DFT results

PBEsol on r2SCAN geometries gives gold diffusion by exchange with a vacancy in cubic RuTi (#221) (on Ru's site, paired with a vacancy of Ru) (remark: the same calculation in r2SCAN missed its lab check; an upper bound) a diffusion activation energy at constant vacancy concentration of 3.79 eV.

one-shot HSE06 on r2SCAN+rVV10 orbitals and geometries gives a free-standing (100) film of 8 cation layers cut from tetragonal (P42/nmc) Hf0.5Zr0.5O2 (indexed on a 3.6 × 3.6 × 5.2 Å cell, Hf and Zr in alternate planes, with 3 HCl taken up on each face per 37 Å² cell) (remark: not checked against measurements; the bare film is only metastable) a ΔE<sub>ads</sub> per HCl vs. the bare slab (exothermic if negative) of -1.406 eV.

r2SCAN on HSE06 geometries predicts that F on O's site next to Si on La's site in hexagonal La2O3 (P-3m1) (charge +1, spin 1/2, on the O site with 6 La at a mean 2.73 Å, about C1 symmetry, nucleus: La with 7 O at 2.34 to 2.79 Å, 3.85 Å from the atom with the most spin) (remark: hardly checked against measurements for such a metal; this charge is never the stable one; the cell is far too small for this state; the orbital term is left out, and may be large; the isotropic part lacks core polarization) has an isotropic HFCC for lanthanum-139 of 22.1 MHz and a lanthanum-139 axial hyperfine parameter b (with A∥ = a + 2b) of -0.39 MHz.

harmonic transition-state theory on rev-vdW-DF2 gives the dissociation of adsorbed CH<sub>2</sub>CF<sub>2</sub> into adsorbed CHCF<sub>2</sub> and H on Ir(100) (remark: this method missed its lab check on barriers) a 200 °C forward rate constant, log10(k/s⁻¹) of 9.6, a 300 °C forward rate constant, log10(k/s⁻¹) of 10.2, a 400 °C forward rate constant, log10(k/s⁻¹) of 10.6, a log₁₀(k_−1/s⁻¹), reverse step, per site with θ = 1 for each reacting adsorbate, T = 300 °C of 7.4 and a log10 of the fraction of gas-phase collisions with the surface that lead to reaction at 300 °C of 0.0.

r2SCAN on HSE06 geometries gives Ga on Si's site next to Ti on Si's site in 4H-SiC (P63mc) (4H polytype, charge 0, spin 1/2, on the hexagonal site of Si and the quasi-cubic site of Si, about Cs symmetry, nucleus: C with 3 Si at 1.85 to 1.88 Å and 1 Ga at 2.02 Å, with the most spin, mean of 2 alike) (remark: probably depends on the cell's size) a Voronoi spin population of the atom of 0.131 electrons.

PBE0-D3(BJ)//ωB97X-D3(BJ) predicts that the gas-phase ligand exchange MoBr4 + SiH(CH3)3 → MoHBr3 + SiBr(CH3)3 (remark: not checked against measurements) has a ΔH of reaction at 298 K of 8.8 kJ/mol.

r2SCAN predicts that an In atom (bonded to 4 O and 1 H; to 5 O without the defect; 2.04 Å from the defect) at an O vacancy holding two H (charge +2; as one H on metal and a hydroxyl; the missing O was bonded to 1 In and 2 Zn; nearest metals Zn at 1.7 Å, In at 2.1 Å, Zn at 2.5 Å, In at 3.4 Å and In at 3.5 Å) in In-Zn-O in the amorphous phase (In:Zn at. ratio 2:1) (remark: not checked against measurements; a learned potential made the glass; without the cell's charged background, about 0.2 eV higher per unit of positive charge; with the core hole its sign may differ) has an initial-state chemical shift of the In 1s binding energy from its mean in the defect-free film of 0.84 eV and a ΔE<sub>B</sub>(In 1s, initial state) with respect to the same site in the defect-free cell of 0.74 eV.

harmonic transition-state theory on rev-vdW-DF2 gives the decomposition of chemisorbed or physisorbed SiFI to surface-bound SiF and I on Co/Si-terminated CoSi<sub>2</sub>(110) (remark: this method missed its lab check on barriers) a 200 °C forward rate constant, log10(k/s⁻¹) of 10.1, a 300 °C forward rate constant, log10(k/s⁻¹) of 10.5, a 400 °C forward rate constant, log10(k/s⁻¹) of 10.8 and a log₁₀(k_−1/s⁻¹), reverse step, per site with θ = 1 for each reacting adsorbate, T = 300 °C of 5.2.

PBEsol predicts that Hf substituting for Ta at a ⟨100⟩ edge dislocation in cubic Ta (#229) (Burgers vector ⟨100⟩, line along ⟨011⟩, glide plane (011), one defect per 9.3 Å of line) (remark: the same calculation in r2SCAN missed its lab check) has a segregation energy to the dislocation, sign chosen so that positive means attraction of 1.06 eV.

r2SCAN molecular dynamics gives the recoil ejection of SiF2 from the surface of initially bare β-Si3N4(10-10), then modified (added HF: 6.8 per nm²) (kick along the outward normal to the group SiF2 as a whole, which has 2 Si-N bonds to the surface and whose Si lies 2.26 Å below the highest atom, 1.32 nm² cell at 0 K, one trajectory after a recoil of 13.9 eV) a restoring force on SiF<sub>2</sub> at 8.44 fs of 6.98 eV/Å, a restoring force on SiF<sub>2</sub> at 17.39 fs of 7.98 eV/Å, a restoring force on SiF<sub>2</sub> at 30.89 fs of 7.50 eV/Å, a restoring force on SiF<sub>2</sub> at 50.39 fs of 2.33 eV/Å, a restoring force on SiF<sub>2</sub> at 80.39 fs of 0.03 eV/Å and a restoring force on SiF<sub>2</sub> at 113.39 fs of 0.03 eV/Å.

RPBE ΔSCF on r2SCAN+rVV10 geometries predicts that a C atom (bonded to O and 2 C) of intact adsorbed acetylacetone (enol) on bare Pt(111) (coverage 0.94 per nm²) (remark: not checked against measurements) has a core-level C 1s binding-energy shift (relative to C bonded to O and 2 C in gaseous Hacac, 1.31, 1.38 and 1.49 Å from its heavy neighbours, after adding the adsorbate-free surface's work function) of -1.47 eV.

r2SCAN molecular dynamics predicts that one impact of a neutral 5 eV H atom on reconstructed variant of F-bearing amorphous Al<sub>2</sub>O<sub>3</sub> (incident along the normal, on a line that passes 1.32 Å from F 0.7 Å above the top and 1.45 Å from Al 0.5 Å below the top, slab at 0 K, depths below the host's highest atom, negative above it) (remark: one trajectory, not a mean; a learned potential made the glass) has a depth coordinate of the projectile at time 13.6 fs of 0.42 Å, a depth coordinate of the projectile at time 14.8 fs of 0.59 Å, a depth coordinate of the projectile at time 19.1 fs of 0.76 Å, a depth coordinate of the projectile at time 23.7 fs of 0.73 Å, a depth coordinate of the projectile at time 32.5 fs of -0.28 Å and a depth coordinate of the projectile at time 37.2 fs of -1.45 Å.

harmonic transition-state theory on RPBE//rev-vdW-DF2 predicts that the MoSi<sub>2</sub>(10-11) surface reaction SiH<sub>3</sub>CH<sub>3</sub>* → SiH<sub>2</sub>CH<sub>3</sub>* + H* (hexagonal crystal structure, Si-terminated slab) (remark: the reactant is unbound in this method, so this means little) has a 200 °C forward rate constant, log10(k/s⁻¹) of 4.9, a 300 °C forward rate constant, log10(k/s⁻¹) of 6.1 and a 400 °C forward rate constant, log10(k/s⁻¹) of 6.9.

LC-ωPBE-D3(BJ)/SMD//B3LYP-D4 predicts that H<sub>2</sub>O<sub>2</sub>-mediated oxidation of the SiGe model compound Ge(SiH<sub>3</sub>)<sub>2</sub>F–H at the Ge–H bond in water (3 further explicit waters, etchant at 1 mol/L, an alternative to the lowest path found, one-step oxidation) (remark: this method missed its lab check; ωB97M-V's barriers for Ge and SiGe are far above those from measured etch rates) has a ΔG‡ at 25 °C (maximum rise in G from the reactants or any prior minimum) of 168.2 kJ/mol.

r2SCAN ΔSCF on HSE06 geometries gives an O atom (bonded to 3 Al at 1.77 to 1.79 Å; 1.7 Å from the defect's centre; 3.7 Å into the amorphous Al2O3 from the interface) at an O vacancy with added H (charge +3; 3.7 Å into the amorphous Al2O3 from the interface) in a stack of a-Al<sub>2</sub>O<sub>3</sub> on a-InGaZn<sub>4</sub>O<sub>7</sub> (remark: atoms' shifts narrowly missed their lab check; one small model of the interface; includes a wider rearrangement of the stack; atoms move off their sites; the passivant doesn't stay bonded at the defect; a lower structure may be missing) an O 1s core-level shift (CLS) referenced to the same atom in the defect-free cell of 1.41 eV.

PBE0-D3(BJ)/SMD//B3LYP-D4 gives the aqueous reaction in which H<sub>2</sub>O<sub>2</sub>, its O-O bond kept, cleaves the Ge-O bond of Ge(OH)F<sub>2</sub>-OSiH<sub>3</sub>, a model cluster of the oxide of SiGe (3 further explicit waters, etchant at 1 mol/L, associative path) (remark: this method missed its lab check) a ΔG<sub>IM4</sub> relative to the sum of the isolated reactants (adduct, T = 25 °C) of 25.1 kJ/mol, a Gibbs energy at 25 °C of the fifth transition state, in which the germanium–oxygen bond breaks, measured from the separate reactants of 37.0 kJ/mol and a Gibbs free energy of the product complex relative to the separated reactants at 25 °C of 18.7 kJ/mol.

r2SCAN+rVV10 on r2SCAN geometries predicts that one impact of a neutral 50 eV Xe atom on bare monoclinic HfO2(-111) (incident along the normal, on a line that passes 0.80 Å from O 1.2 Å below the top and 1.59 Å from Hf 1.2 Å below the top, slab at 0 K) (remark: not checked against measurements; one trajectory, not a mean) has an E<sub>final</sub> − E<sub>initial</sub> (relaxed slab + outgoing species at rest vs. untouched slab + free projectile) of 6.31 eV.

r2SCAN predicts that molybdenum vacancy hopping in cubic Mo<sub>3</sub>Si (#223) (self-diffusion, rich limits set by the pure elements or spontaneous vacancies, ignoring other compounds) (remark: this method missed its lab check; an upper bound; diffusion in real samples may be far faster) has an E<sub>a</sub> for diffusion, equilibrium c<sub>v</sub>, Mo-rich of 5.49 eV and an E<sub>a</sub> for diffusion, equilibrium c<sub>v</sub>, Si-rich of 5.05 eV.

rev-vdW-DF2 predicts that the band of the torsion of OH bonded to Si (one mode per cell) at the reacting site after the step O-SiMe3* + HfCl4 → O-HfCl3* + SiMe3Cl (earlier: SiMe3(NMe2) binds at O-H and loses NMe2 as HNMe2) on (101)-oriented alpha-cristobalite SiO<sub>2</sub> with 4.9 Q3 Si-OH surface sites per nm² (1.6 nm² cell) (remark: such values missed their lab check in r2SCAN+rVV10; the product may have lower forms) has a harmonic wavenumber of 501 cm-1.

TASK gives F_i near the a-HfO<sub>2</sub>/a-InGaZn<sub>4</sub>O<sub>7</sub> interface (0.0 Å into the amorphous InGaZn4O7 from interface 1, bonded to 2 Hf + 1 Zn at charge -1) (remark: one site in one model; shallow levels aren't counted; includes a wider rearrangement of the stack) a Fermi-level-independent charge state in the band gap of amorphous InGaZn<sub>4</sub>O<sub>7</sub> of -1 e.

r2SCAN predicts that a B<sub>P</sub> center in tetragonal InAlP<sub>2</sub> (#115) (remark: this charge state isn't settled) has a Bader charge of the B atom in charge state 0 of -1.61 e.

LC-ωPBE-D3(BJ)/SMD//B3LYP-D4 predicts that aqueous-phase Ga–O bond scission by HF + H<sub>3</sub>O⁺ in the Ga<sub>2</sub>O<sub>3</sub> model cluster Ga(OH)F(H<sub>2</sub>O)-OGa(OH)<sub>2</sub>(H<sub>2</sub>O) (3 further explicit waters, etchant at 1 mol/L, its parts already together, a path on which the metal first binds the new group) (remark: this method missed its lab check; the change with temperature is unreliable; the metal has fewer neighbors than in many solids, so may react far more easily than its film; the metal may hold too few waters; ωB97M-V's barriers on metals are below measured ones; forms with a further bridge, which can be much lower, were left out) has a per-bond log10 TST rate (rate in s⁻¹) for 1 M preassociated etchant at T = 80 °C of 8.1.

PBE0-D3(BJ) on r2SCAN+rVV10 geometries gives the reaction Ga-O + H2 → Ga-H + H-O of one molecule with one Ga-O bond in amorphous Ga2O3 (at one 1.92 Å bond picked as typical, with the attacked Ga bonded to 5 O, and the leaving O to 3 Ga at angles of 113° and 115° to the bond) (remark: a learned potential made the glass) a computed band gap E<sub>g</sub> at Γ of the pristine host (no molecule present) of 4.52 eV and a computed supercell band gap at Γ with the unreacted molecule nearby of 4.60 eV.

r2SCAN predicts that a Ga atom (bonded to 4 O; 3.41 Å from the defect) at an O vacancy holding one H (charge +1; as H on metal; the missing O was bonded to 1 In and 2 Ga; nearest metals Ga at 1.8 Å, In at 1.9 Å, Ga at 2.8 Å, Ga at 3.3 Å and Ga at 3.4 Å) in amorphous mixed oxide of indium, gallium and zinc in the atomic proportions 2:3:1 (remark: such values missed their lab check; a learned potential made the glass) has a C_Q(⁷¹Ga) of 21.5 MHz and an asymmetry parameter of the nuclear quadrupole interaction of 0.54.

HISS gives a silicon vacancy near the interface of SiO<sub>2</sub> with the two polar faces of 4H-SiC in model 3 (5.8 Å into the 4H-SiC from interface 1, the Si face, (0001), of 4H-SiC against SiO2, at a site bonded to 4 C) (remark: one site in one model; shallow levels aren't counted; the defect moves or rebonds away from this site; includes a wider rearrangement of the stack) a stable charge state at the VBM of 4H-SiC of 2 e and a stable charge q for a Fermi energy at the 4H-SiC conduction-band edge of -3 e.

ωB97M-V/SMD//B3LYP-D4 predicts that the aqueous cleavage of the Ge-Ge bond of Ge(OGeH3)2(GeH3)-GeH3 (a cluster model of germanium under its native oxide) by F⁻ (3 further explicit waters, etchant at 1 mol/L, direct path with no adduct) (remark: this method missed its lab check; ωB97M-V's barriers for Ge and SiGe are far above those from measured etch rates) has an in vacuo electronic energy contribution to the free energy of activation at 25 °C of -45.6 kJ/mol, a solvation contribution to the Gibbs free energy of activation (implicit solvent, 25 °C) of 101.7 kJ/mol, a zero-point energy contribution to the Gibbs free energy of activation at 25 °C of -2.2 kJ/mol, a thermal enthalpy contribution to the Gibbs free energy of activation at 25 °C of -5.0 kJ/mol and a −TΔ‡S (25 °C) of 69.0 kJ/mol.

r2SCAN+rVV10//rev-vdW-DF2 predicts that the reaction Rh(EtCp)(cod)* → Rh(EtCp)* + cod* on Rh(211) precovered with 1.1 (EtCp) per nm² (1.78 nm² cell, cod: 1,5-cyclooctadiene) (remark: the same calculation in rev-vdW-DF2 missed its lab check on clean surfaces' barriers; the clean surface was searched harder than the layer; DFT didn't follow the whole path; the slab's lower magnetic state isn't used; the clean surface's value is doubtful) has a ΔE<sub>TS</sub> relative to the clean surface (gas-phase reference for both) of 0.33 eV.

HISS gives Cu on Zr's site in monoclinic ZrO2 (P21/c) (net spin 0 μB at charge -1 and 1 μB at charge -2) (remark: the spin is unsure; such values missed their lab check) a Franck–Condon energy E<sub>FC</sub> in final charge state -1, from the ground-state geometry of initial charge state -2 of 1.26 eV, a S<sub>HR</sub> in charge state -1, from the geometry of charge state -2 of 25, an effective harmonic phonon energy of the q = -1 potential energy curve in the -1/-2 configuration coordinate diagram of 45 meV, a Franck–Condon energy E<sub>FC</sub> in final charge state -2, from the ground-state geometry of initial charge state -1 of 1.32 eV, a S<sub>HR</sub> in charge state -2, from the geometry of charge state -1 of 29 and an effective harmonic phonon energy of the q = -2 potential energy curve in the -1/-2 configuration coordinate diagram of 41 meV.

r2SCAN+rVV10 on rev-vdW-DF2 geometries predicts that an ordered monolayer of the alcohol C10H5F17O (R-OH → RO* + ½ H2, R = 1H,1H,2H,2H-perfluorodecyl) on bare RuAl(110) (remark: not checked against measurements; r2SCAN+rVV10's magnetism here may be an artefact; a small difference, which magnifies errors) has an incremental reaction energy per added molecule (2.28 → 2.66 nm⁻², negative if exothermic) of -1.9 eV and an incremental reaction energy per added molecule (2.66 → 3.19 nm⁻², negative if exothermic) of -2.1 eV.

r2SCAN predicts that the O recoil in InGaZnO<sub>4</sub> (layered, Ga/Zn-ordered structure, axes b < a < c, bonded to 3 In and 1 Zn, 182-atom cell at 0 K, kicked about 3° off [-100], 30° from pointing at a bonded neighbour, on a line that passes 1.1 Å from the In atom 1.9 Å ahead, one trajectory after a recoil of 17.2 eV) (remark: not checked against measurements; may be off, as a trajectory didn't conserve energy well; may depend on the k-points and the cell's size) has a trajectory maximum of E<sub>pot</sub> − E<sub>pot</sub>(perfect crystal) of 13.26 eV.

DD-PBE0 on HSE06 geometries gives the As<sub>Ga</sub>–O<sub>As</sub> pair in zinc-blende GaAs (#216) (charge 0, spin 1/2, about C3v symmetry, nucleus: As with 4 Ga at 2.45 to 2.51 Å, 4.54 Å from the atom with the most spin, mean of 6 alike) (remark: this charge is never the stable one; the cell is far too small for this state) an arsenic-75 quadrupolar coupling constant C<sub>Q</sub> of -28.0 MHz and a Voronoi spin population of the atom of 0.014 electrons.

TASK gives a Se vacancy with added 2 F near the interface of amorphous Al2O3 on monolayer WSe2 (1.6 Å into the monolayer WSe2 from interface 1) (remark: one site in one model; shallow levels aren't counted; includes a wider rearrangement of the stack) a thermodynamically stable charge state for a Fermi energy at the VBM of single-layer WSe<sub>2</sub> of 0.00 e and a charge state with the lowest formation energy for E<sub>F</sub> at the CBM of ML WSe<sub>2</sub> of -1 e.